{"compound": "TiFePb intermetallic", "space_group": "P-62m, #189", "system": "under 2 GPa pressure", "method": "DFT-LDA", "calculated band gap [eV]": 0.00}